## La2O3(0001) (hexagonal, hydroxylated, 10.0 OH/nm²), reaction Ru(tmm)(CO)3 → RuC7H6O3* (in which the surface's O-H bond parts; Ru(tmm)(CO)3 = tricarbonyl(trimethylenemethane)ruthenium), 10 Pa gas pressure, 1.20 nm² cell
transition-state theory on rev-vdW-DF2//r2SCAN+rVV10 results
remark: this method missed its lab check on sticking probabilities; includes a rearrangement of the surface; the slab has a lower form; the surface has many forms, and lower ones may exist
activation energy of the reaction from the adsorbed state, from the local Arrhenius slope at 250 °C: 0.54 eV
log10 of the first-order rate constant for reaction of the adsorbed species, in s⁻¹, at 250 °C: 6.6
log₁₀ of the forward reaction rate per surface site (s⁻¹) at 250 °C, back reaction ignored: -1.7

## amorphous Si3N4 with surface densities of 4.3 NH2 and 4.3 NH per nm², reaction [C8H17O3P]H* + Ru(EtCp)2 → [C8H17O3P]Ru(EtCp)* + EtCpH (Ru(EtCp)2 = bis(ethylcyclopentadienyl)ruthenium) at a full inhibitor layer of octylphosphonic acid (bound by OctPO3H2 + NH2* → PC8H18O3* + NH3; 4.3 per nm²), less one molecule per cell,, 10 Pa gas pressure, 1.16 nm² cell
transition-state theory on optB88-vdW//r2SCAN+rVV10 results
remark: not checked against measurements; its edge-sharing tetrahedra may be unusually reactive; one patch of a glass that a learned potential made; the reference layer relaxed to a lower form; the separated products may be too high; the slab has a lower form; with estimated vibrations
Arrhenius desorption energy E_des of the gaseous product, T = 250 °C: 1.91 eV
log10 of the first-order rate constant for desorption of the gaseous product in s⁻¹ at 250 °C: 0.3

## amorphous HfO2 with 6.7 OH per nm², tris(methylcyclopentadienyl)yttrium adsorbed, 1.19 nm² cell
ωB97M-V//r2SCAN+rVV10 results
remark: not checked against measurements; crowded by its periodic images; one patch of a glass that a learned potential made
energy change on adsorption of the intact molecule (negative if bound): -1.69 eV

## W (110), bare, reaction [C6H5FN]* + MoCl5 → Cl* + [C6H5FN]MoCl4* at a full inhibitor layer of FC6H4NH2 (bound by FC6H4NH2 → C6H5NF* + ½ H2; 2.7 per nm²), 10 Pa gas pressure, 1.48 nm² cell
transition-state theory on rev-vdW-DF2//r2SCAN+rVV10 results
remark: not checked against measurements; each molecule is taken to wait as the bound ion; from a constrained structure, not a true saddle; with estimated vibrations
decadic logarithm of the reverse reaction rate constant, k in s⁻¹, at 400 °C: 4.3

## a-MoO3 surface (4.1 OH nm⁻²) representing the native oxide of molybdenum, reaction O-H* + Ru(tmm)(CO)3 → O-Ru(CO)3(tmm·H)* (Ru(tmm)(CO)3 = tricarbonyl(trimethylenemethane)ruthenium) at a full inhibitor layer of aniline (bound by aniline + OH* → C6H6N* + H2O; 2.7 per nm²), 10 Pa gas pressure, 1.46 nm² cell
transition-state theory on rev-vdW-DF2//r2SCAN+rVV10 results
remark: not checked against measurements; a surface atom is drawn up, over an unknown barrier; from a constrained structure, not a true saddle; one patch of a glass that a learned potential made; with estimated vibrations
log10 of the first-order rate constant for reaction of the adsorbed species, in s⁻¹, at 250 °C: 0.6

## bare Cu(111), bis(cyclopentadienyl)dimethylhafnium adsorbed on a full inhibitor layer of 3-hexyne (bound by hexyne → C6H9* + ½ H2; 2.7 per nm²), less one molecule per cell,, 1.48 nm² cell
optB88-vdW//r2SCAN+rVV10 results
remark: not checked against measurements
energy change on adsorption of the intact molecule (negative if bound): -1.16 eV

## Ru (0001), bare, reaction Ru(tmm)(CO)3 → C7H5O3Ru* + H* (by C-H scission; Ru(tmm)(CO)3 = tricarbonyl(trimethylenemethane)ruthenium) at a full inhibitor layer of FC6H4NH2 (bound by FC6H4NH2 → C6H5NF* + ½ H2; 2.5 per nm²), 10 Pa gas pressure, 1.57 nm² cell
transition-state theory on r2SCAN+rVV10 results
remark: not checked against measurements; from a constrained structure, not a true saddle; the top may be a constrained point on the way into the layer; with estimated vibrations
activation energy of the reaction from the adsorbed state, from the local Arrhenius slope at 250 °C: 1.42 eV
log10 of the forward prefactor in s⁻¹ at 250 °C, with the adsorbed state as the initial state: 12.5
log10 of the first-order rate constant for reaction of the adsorbed species, in s⁻¹, at 250 °C: -1.2
decadic logarithm of the reverse reaction rate constant, k in s⁻¹, at 250 °C: 5.8
log10 of the fraction of impinging molecules that react at 250 °C: -13.0

## Si0.5Ge0.5(100), with OH on each dimer's Si and H on its Ge, on alternate sides of the row, reaction Ge-H* + MoOCl4 → Ge-Cl* + MoHOCl3, 1.22 nm² cell
HSE06-D3(BJ)//r2SCAN+rVV10 results
remark: r2SCAN+rVV10 missed its lab check on barriers; an electron probably moves on adsorption; one random arrangement of the alloy
transition-state energy relative to the adsorbed state: 1.11 eV

## amorphous SiO2 with 4.1×10¹⁴ OH/cm², reaction O-H* + HfCl4 → O-HfCl3* + HCl at a full inhibitor layer of (dimethylamino)dimethyl(octyl)silane (bound by SiMe2(nOct)(NMe2) + H* → SiC10H23* + C2H7N; 2.8 per nm²), 10 Pa gas pressure, 1.45 nm² cell
transition-state theory on ωB97M-V//r2SCAN+rVV10 results
remark: not checked against measurements; one patch of a glass that a learned potential made; the slab has a lower form; with estimated vibrations
activation energy of the reaction from the adsorbed state, from the local Arrhenius slope at 250 °C: 1.78 eV
log10 of the first-order rate constant for reaction of the adsorbed species, in s⁻¹, at 250 °C: -5.6
decadic logarithm of the reverse reaction rate constant, k in s⁻¹, at 250 °C: 11.5
log10 of the fraction of impinging molecules that react at 250 °C: -16.0

## H-terminated Co(0001) with one H atom in every fcc hollow, bis(ethylcyclopentadienyl)ruthenium adsorbed, slab cell with a surface area of 0.84 nm²
transition-state theory on r2SCAN+rVV10 results
remark: not checked against measurements; another reaction may be faster; crowded by its periodic images
Arrhenius E_des for intact molecular desorption at 250 °C: 0.88 eV
log10 of the pre-exponential for desorption of the adsorbed molecule without reaction, in s⁻¹, at 250 °C: 17.1
lg(k_des/s⁻¹), molecular desorption, T = 150 °C: 6.6
lg(k_des/s⁻¹), molecular desorption, T = 250 °C: 8.6
lg(k_des/s⁻¹), molecular desorption, T = 350 °C: 10.0
lg(k_des/s⁻¹), molecular desorption, T = 450 °C: 10.9

## wurtzite-phase ZnO(0001) hydroxylated to a coverage of 5.6 bridge-bonded OH per nm², reaction Ru(tmm)(CO)3 → Ru(tmm)(CO)2* + CO (Ru(tmm)(CO)3 = tricarbonyl(trimethylenemethane)ruthenium) at a full inhibitor layer of (dimethylamino)trimethylsilane (bound by SiMe3(NMe2) + H* → SiC3H9* + C2H7N; 2.8 per nm²), 10 Pa gas pressure, 1.44 nm² cell
transition-state theory on optB88-vdW//r2SCAN+rVV10 results
remark: not checked against measurements; a structure isn't fully relaxed; from a constrained structure, not a true saddle; the final products' energy is unknown; the polar slab has an unscreened field; with estimated vibrations
log10 of the site-normalised net rate (s⁻¹) at 150 °C, parallel reactions not considered: -36.6
log10 of the site-normalised net rate (s⁻¹) at 250 °C, parallel reactions not considered: -29.9
log10 of the site-normalised net rate (s⁻¹) at 350 °C, parallel reactions not considered: -25.2

## bare NiSi(010), in the setting Pnma, whose b is the shortest axis, reaction [C4H9S]* + Ru(EtCp)2 → EtCp* + [C4H9S]Ru(EtCp) (Ru(EtCp)2 = bis(ethylcyclopentadienyl)ruthenium) at a full inhibitor layer of butanethiol (bound by BuSH → C4H9S* + H*; 4.4 per nm²), less one molecule per cell,, 1.13 nm² cell
r2SCAN+rVV10 results
remark: not checked against measurements; from a constrained structure, not a true saddle; the reference layer relaxed to a lower form; the slab has a lower form
TS energy relative to separated reactants: 2.84 eV
transition-state energy relative to the adsorbed state: 3.48 eV

## bare TiN(100), MoCl5 adsorbed on a full inhibitor layer of imidazole (bound by imidazole → C3H3N2* + ½ H2; 3.9 per nm²), less one molecule per cell,, 1.78 nm² cell, gas at 10 Pa
transition-state theory on r2SCAN+rVV10 results
remark: not checked against measurements; the inhibitors move aside, over an unknown barrier; with estimated vibrations
log10 θeq of the intact molecule at 400 °C, neglecting reactions: 0.0

## Cu2O(100) with 5.6 μ-OH/nm² (a copper native-oxide model) bearing the O-MoO2Br* product of O-H* + MoO2Br2 → O-MoO2Br* + HBr, reaction MoO2Br* + H2 → MoHOBr(OH)*, 10 Pa gas pressure, 1.43 nm² cell
transition-state theory on r2SCAN+rVV10 results
remark: not checked against measurements; a lower path may exist; the path was followed in a higher electronic state; the product can fall back, so it assumes a further step that takes 1 s; with estimated vibrations
log10 of the site-normalised net rate (s⁻¹) at 150 °C, parallel reactions not considered: -14.4
log10 of the site-normalised net rate (s⁻¹) at 250 °C, parallel reactions not considered: -13.6
log10 of the site-normalised net rate (s⁻¹) at 350 °C, parallel reactions not considered: -13.3
log10 of the site-normalised net rate (s⁻¹) at 450 °C, parallel reactions not considered: -13.0

## a-Al2O3 with 7.2 F/nm², MoCl5 adsorbed, 10 Pa gas pressure, 1.11 nm² cell
transition-state theory on optB88-vdW//r2SCAN+rVV10 results
remark: not checked against measurements; includes a rearrangement of the surface; one patch of a glass that a learned potential made; the adsorbed molecule has a nearly broken bond; the slab has a lower form
log10 θeq of the intact molecule at 250 °C, neglecting reactions: 0.0

## bare tetragonal W2N(001) in the β-Mo2N structure, tricarbonyl(trimethylenemethane)ruthenium adsorbed, 10 Pa gas pressure, 1.46 nm² cell
transition-state theory on r2SCAN+rVV10 results
remark: not checked against measurements; the adsorbed molecule has a nearly broken bond; the slab has a lower form
log10 θeq of the intact molecule at 250 °C, neglecting reactions: 0.0

## OH-terminated wz-CoO(0001), 5.7 bridge-bonded OH per nm², a model for cobalt's native oxide, HfCl4 adsorbed on a full inhibitor layer of (dimethylamino)trimethylsilane (bound by SiMe3(NMe2) + H* → SiC3H9* + C2H7N; 2.8 per nm²), slab cell with a surface area of 1.40 nm²
HSE06-D3(BJ)//r2SCAN+rVV10 results
remark: not checked against measurements
energy change on adsorption of the intact molecule (negative if bound): -0.44 eV

## amorphous Ta2O5 with 4.7×10¹⁴ OH/cm², reaction Ru(cymene)(chd) → Ru(cymene)* + chd (Ru(cymene)(chd) = (1,3-cyclohexadiene)(p-cymene)ruthenium), slab cell with a surface area of 1.27 nm²
r2SCAN+rVV10 results
remark: one patch of a glass that a learned potential made; the slab has a lower form
interatomic distance across the newly formed Ru–O bond in the relaxed product: 2.14 Å

## rutile SnO2(110) with 4.7 nm⁻² terminal OH and 4.7 nm⁻² bridging OH, reaction O-H* + Ru(tmm)(CO)3 → O-Ru(CO)3(tmm·H)* (Ru(tmm)(CO)3 = tricarbonyl(trimethylenemethane)ruthenium) at a full inhibitor layer of (dimethylamino)trimethylsilane (bound by SiMe3(NMe2) + H* → SiC3H9* + C2H7N; 2.3 per nm²), less one molecule per cell,, 10 Pa gas pressure, 1.29 nm² cell
transition-state theory on optB88-vdW//r2SCAN+rVV10 results
remark: not checked against measurements; sensitive to the slab's thickness; the product can fall back, so it assumes a further step that takes 1 s; with estimated vibrations
log10 of the site-normalised net rate (s⁻¹) at 150 °C, parallel reactions not considered: -6.3
log10 of the site-normalised net rate (s⁻¹) at 250 °C, parallel reactions not considered: -7.2
log10 of the site-normalised net rate (s⁻¹) at 350 °C, parallel reactions not considered: -8.3

## disordered RuO2 layer on Ru(0001), with 3.8 OH per nm² (a model of ruthenium's native oxide), reaction C4H9S* + H2 → BuSH + H* at a full inhibitor layer of butanethiol (bound by BuSH + OH* → C4H9S* + H2O; 3.8 per nm²), 10 Pa gas pressure, 1.57 nm² cell
transition-state theory on optB88-vdW//r2SCAN+rVV10 results
remark: r2SCAN+rVV10 missed its lab check on layers' densities and losses; a structure isn't fully relaxed; its electronic state is in doubt; one patch of a glass that a learned potential made; other bonds change too; the loss may only thin the layer
log10 of the site-normalised net rate (s⁻¹) at 150 °C, parallel reactions not considered: -14.4
log10 of the site-normalised net rate (s⁻¹) at 250 °C, parallel reactions not considered: -10.0
log10 of the site-normalised net rate (s⁻¹) at 350 °C, parallel reactions not considered: -7.0
log10 of the site-normalised net rate (s⁻¹) at 450 °C, parallel reactions not considered: -4.9

## Mo(110) + (2×1)-O(3-fold hollow) at θ = 1/2, reaction MoCl5 → MoCl4* + Cl* at a full inhibitor layer of butanethiol (bound by BuSH → C4H9S* + ½ H2; 5.0 per nm²), less one molecule per cell,, slab cell with a surface area of 1.82 nm²
rev-vdW-DF2//r2SCAN+rVV10 results
remark: not checked against measurements; an unconfirmed saddle; the reference layer relaxed to a lower form
TS energy relative to separated reactants: -1.02 eV

## (OH + H)/Si(100)-(2×1) (1 OH and 1 H per dimer, all OH on the same side of the row), tricarbonyl(2,3-dimethylbutadiene)ruthenium adsorbed, slab cell with a surface area of 1.18 nm²
ωB97M-V//r2SCAN+rVV10 results
remark: not checked against measurements
energy change on adsorption of the intact molecule (negative if bound): -0.73 eV

## Ge(100)-(2×1), with one H on each dimer atom, reaction Ge-H* + SiCl4 → Ge-Cl* + SiHCl3, 1.28 nm² cell, gas at 10 Pa
transition-state theory on ωB97M-V//r2SCAN+rVV10 results
remark: r2SCAN+rVV10 missed its lab check on sticking probabilities
activation energy of the reaction from the adsorbed state, from the local Arrhenius slope at 250 °C: 1.68 eV
log10 of the first-order rate constant for reaction of the adsorbed species, in s⁻¹, at 250 °C: -4.1
decadic logarithm of the reverse reaction rate constant, k in s⁻¹, at 250 °C: -2.7
log10 of the fraction of impinging molecules that react at 250 °C: -16.5

## amorphous TiO2 with 4.1 OH per nm², carrying the product of O-H* + Ru(acac)3 → O-Ru(acac)2* + Hacac, reaction Ru(acac)2* + H2 → RuH(acac)* + Hacac, 10 Pa gas pressure, 1.46 nm² cell
transition-state theory on optB88-vdW//r2SCAN+rVV10 results
remark: not checked against measurements; one patch of a glass that a learned potential made; the precursor's own reaction is doubtful; the saddle covers only part of the step
activation energy of the reaction from the adsorbed state, from the local Arrhenius slope at 250 °C: 1.50 eV
log10 of the first-order rate constant for reaction of the adsorbed species, in s⁻¹, at 250 °C: -2.1
decadic logarithm of the reverse reaction rate constant, k in s⁻¹, at 250 °C: 9.3
log10 of the fraction of impinging molecules that react at 250 °C: -15.8